Simulation summary

rubidium polyphosphate [P21/c, No. 14]
functional: GGA-PBEsol
computed lowest direct bandgap: 5.283 eV

wurtzite-stannite Ag2HgSnSe4, Mo atom occupying an Ag lattice site (Mo(Ag)), site fraction 1/8
functional: r²SCAN+D3(BJ)
remark: doubtful
substitutional energy: 1.51 eV

Ag2SnSSe2 [Cmc21]
functional: DFT-LDA
computed energy gap: 0.00 eV

Sr4MgZnSbAs3 [Cm, No. 8]
functional: HSE
heat of formation: -1.11 eV atom⁻¹

PtNi2CuAl4(110) slab [P4mm, No. 99], film thickness 10.3 Å
functional: vdW-DF
WF: 4.54 eV

MnFe3Co2(010) slab [Cmmm, No. 65], film thickness 11.9 Å
functional: HSE
magnetization M: 2.60 Bohr magnetons per atom

MgTaRh2(110) slab [P4/mmm, No. 123], film thickness 10.7 Å
functional: r²SCAN
N(E) within ~0.2 eV of E_F: 0.611 states/eV per atom

ZrVNi4Ga2 [P4/mmm]
functional: r²SCAN
volume: 12.9 Å^3/atom

SnSeS [Pc]
functional: rev-vdW-DF2
volume: 28.9 Å^3/atom

Ba2Pt4NiGe3 [P-4m2, No. 115]
functional: PBEsol+DMFT
maximum PM-phase persistent d-shell moment: 0.448 μ_B
largest instantaneous d-shell magnetic moment: 1.020 μ_B

TiAl3-type TaPd3
functional: MS-PBEl
N(E) within ~0.4 eV of E_F: 0.377 states/eV per atom

RuAsSe(001) slab [P21/c, No. 14], film thickness 8.5 Å
functional: DFT-LDA
remark: doubtful: it includes the strain energy of another functional's geometry
surface energy γ: 1.11 J/m^2

InGa2AsSb2(100) slab [Imm2, No. 44], film thickness 8.6 Å
functional: HSE
average nearest-neighbour interatomic distance: 2.549 Å
separation of the film's two opposite outermost atomic planes: 7.140 Å
minimum distance between any two atoms: 2.429 Å

Zn2AlInN2O2 [Pc, No. 7]
functional: N12-SX
median ħω of optical transitions: 9.059 eV

Rh5Te8 [P-3m1, No. 164], Cl atom occupying a Te lattice site (Cl(Te)) (3-fold site), site fraction 1/16
functional: GGA-PBEsol
N(E) within ~0.4 eV of E_F: 0.513 states/eV per atom

Mg7Sn [I4/mmm]
functional: HSEsol
N(E) within ~0.4 eV of E_F: 0.337 states/eV per atom